Calculated properties

| compound | system | functional | remark | result |
|---|---|---|---|---|
| fluorine incorporated in place of oxygen in an amorphous In-Ga-O network (In-to-Ga ratio of 1 to 1) | on a threefold O site with In neighbors at 2.05, 2.06 and 2.09 Å in the pristine host, Fermi energy at the conduction band edge, with respect to ½F2 and ½O2 | r²SCAN | a learned potential made the glass; not checked against measurements; one site in one model | formation energy (charge +1) -1.04 eV |
| a-In2O3 with interstitial Cl | at a site where it rests at charge -1 as a chloride ion, with Cl bonded to In at 2.67 Å, In at 2.72 Å, In at 2.89 Å, In at 2.96 Å, Fermi level at the conduction band minimum, against ½Cl2 | r²SCAN | a learned potential made the glass; not checked against measurements; one site in one model | formation energy (charge -1) 0.01 eV |